Simulation summary

formula & space group & theory & remark & result \\
\hline
CdSiN₂ & I-42d, #122 & vdW-DF3-opt1 & - & volume 11.9 Å³/atom \\
BaMgO2 & P3121 & vdW-DF-cx & doubtful: it includes the strain energy of another functional's geometry & formation energy -2.77 eV/atom \\
Ga2AlP2Sb & I-4m2 & DFT-r2SCAN & - & electron effective mass 0.14 m_e \\
NaLiBe₂As₂ & P-3m1, #164 & MACE-MPA-0 (machine-learned potential) & without LO-TO splitting & highest zone-center phonon 543 cm-1 \\
CaIrRuGe2 & I-4m2 & HISS & - & calculated band gap 0.00 eV \\
CsLiS & P6₃/mmc, #194 & TASK & - & calculated smallest direct gap 4.558 eV \\
ZrSnO₄ & C2/c, #15 & DFT-PBEsol & - & lowest optical phonon at the zone centre (negative if imaginary) 132.6 cm⁻¹; mean lattice thermal conductivity at 300 K 6.184 W/(m K); mean lattice thermal conductivity at 300 K with a single isotope of each element 6.230 W/(m K) \\
Li2MgGa & Fm-3m & BEEF-vdW & - & volume 16.7 Å³/atom \\